## BaCaTiSnO6 (F-43m)
rigid-ion Morse (force field) results
remark: doubtful: the cell and its end members may not have kept one structure
ΔE$_{mix}$ vs. Fm$\bar{3}$m Ba$_2$TiSnO$_6$ and Fm$\bar{3}$m Ca$_2$TiSnO$_6$: 15.86 meV/atom